Task: estimate the DFT-r2SCAN result for MgScTl₂ (space group P4/mmm).
Answer: first-neighbor distance r(Mg–Tl) 3.15 Å and first-neighbor distance r(Sc–Tl) 3.15 Å

Task: estimate the DFT-r2SCAN result for Rh₈Ti (space group I4/mmm).
Answer: shortest Rh–Rh distance 2.66 Å and first-neighbor distance r(Ti–Rh) 2.68 Å

Q: What does r2SCAN+rVV10 give for C₈H₅ClN₂O₂ (space group P2₁/c)?
A: The first-neighbor distance r(C–Cl) is 1.74 Å.

Q: What does r2SCAN+rVV10 give for C₉H₁₀N₂O₄ (space group P1̄)?
A: The first-neighbor distance r(H–N) is 1.01 Å, the first-neighbor distance r(H–O) is 1.02 Å, the first-neighbor distance r(C–H) is 1.08 Å, the first-neighbor distance r(O–N) is 1.23 Å, the first-neighbor distance r(C–O) is 1.24 Å and the first-neighbor distance r(C–N) is 1.34 Å.